Simulation summary

Y3AsTe2 in C2/m, no. 12
functional: r2SCAN+rVV10
volume: 27.5 Å³ per atom

cesium sodium chromium hydride Cs2NaCrH6 in P-3m1, no. 164
functional: DFT-r2SCAN
mean Bader basin volume (Cs): 42.0 Å³
mean Bader basin volume (Na): 10.1 Å³
mean Bader basin volume (Cr): 11.2 Å³
mean Bader basin volume (H): 14.6 Å³

hafnium zinc antimonide Hf5ZnSb3 in P6_3/mcm, no. 193
functional: DFT-r2SCAN
calculated band gap with spin-orbit coupling: 0.00 eV

Ti2TaW2Mo4 intermetallic in C2/m, no. 12
functional: DFT-r2SCAN
states at Fermi level with spin-orbit coupling: 0.72 per eV per atom

CuCrO4 in Imma
functional: r2SCAN+rVV10
distance to the next valence band of its spin: 0.26 eV

LaSb3Se6 in P2_1/m, no. 11
functional: r2SCAN+rVV10
bulk modulus: 31 GPa

C12H10Eu2O16 in P-1, no. 2
functional: r2SCAN+rVV10
shear modulus: 20.7 GPa
Young's modulus: 53.8 GPa
Poisson ratio: 0.30
density: 2.95 g/cm³
hydrostatic bulk modulus: 35.9 GPa
universal anisotropy index: 4.1

MnAu14Zn intermetallic in Amm2, no. 38
functional: DFT-r2SCAN
states at the Fermi level: 0.31 per eV per atom